{"compound": "monoclinic ZrO₂", "space_group": "P2₁/c", "system": "Y–Nb complex (Y_{Zr}–Nb_{Zr}), charge +1, spin 1/2, about C1 symmetry, nucleus: O with 2 Zr at 2.17 to 2.19 Å and 1 Y at 2.36 Å, with the most spin", "method": "HSE06 hybrid DFT", "¹⁷O principal hyperfine coupling constant (smallest in magnitude) [MHz]": 78.4, "intermediate-magnitude principal value of the ¹⁷O hyperfine tensor [MHz]": 79.1, "largest-magnitude principal value of the ¹⁷O hyperfine tensor [MHz]": -287, "core-polarization contribution to the ¹⁷O isotropic hyperfine coupling constant [MHz]": 103}